Calculated properties

With r²SCAN, we obtain for the (101) surface of tetragonal Fe2IrAl3 (P4/mmm) (11.0 Å thick film) (remark: doubtful) a theoretical Eg of 0.00 eV.